- Ta4WMo in P4/mmm: DFT (PBEsol) lowest optical phonon at the zone centre (negative if imaginary) 47.55 cm⁻¹
- rhombohedral LuTlPo2 in R-3m: optB88-vdW lowest optical phonon at the zone centre (negative if imaginary) 41.67 cm⁻¹
- tetragonal Ta3VW2 in P4/mmm: DFT (PBEsol) lowest optical phonon at the zone centre (negative if imaginary) 66.53 cm⁻¹
- Cd2HgS2Se in Imm2: PET-MAD-S 1.6 (machine-learned potential) lowest optical phonon at the zone centre (negative if imaginary) 24.23 cm⁻¹
- Ir2Co3Ag in P3m1: DFT (PBEsol) lowest optical phonon at the zone centre (negative if imaginary) 48.14 cm⁻¹
- hexagonal CoPt5 in P-62m: PET-OMat-S (machine-learned potential) lowest optical phonon at the zone centre (negative if imaginary) 65.49 cm⁻¹
- rhombohedral SrMnF6 in R-3m: PET-OMat-S (machine-learned potential) lowest optical phonon at the zone centre (negative if imaginary) 61.20 cm⁻¹
- tetragonal CsAuH3 in I4/mmm: PET-MAD-S 1.6 (machine-learned potential) lowest optical phonon at the zone centre (negative if imaginary) 42.69 cm⁻¹
- rhombohedral Y2NiZnO6 in R-3: CHGNet 0.3.0 (machine-learned potential) lowest optical phonon at the zone centre (negative if imaginary) 129.3 cm⁻¹
- monoclinic Sn3Se3S in P21/m: rVV10 lowest optical phonon at the zone centre (negative if imaginary) 27.82 cm⁻¹
- Ta5Mo in C2/m: DFT (PBEsol) lowest optical phonon at the zone centre (negative if imaginary) 110.1 cm⁻¹
- tetragonal Ta2VMo3 in P4/mmm: PET-MAD-S 1.6 (machine-learned potential) lowest optical phonon at the zone centre (negative if imaginary) 71.74 cm⁻¹
- monoclinic MnSnS4 in P2/m: DFT-LDA lowest optical phonon at the zone centre (negative if imaginary) 106.5 cm⁻¹
- triclinic Au6Cu3Ga2 in P-1: MACE-MPA-0 (machine-learned potential) lowest optical phonon at the zone centre (negative if imaginary) 21.05 cm⁻¹
- tetragonal SrZn2InGa in I4mm: DFT (PBEsol) lowest optical phonon at the zone centre (negative if imaginary) 41.58 cm⁻¹
- tetragonal Ti2TaGe2 in P4/mbm: DFT (PBEsol) lowest optical phonon at the zone centre (negative if imaginary) 85.33 cm⁻¹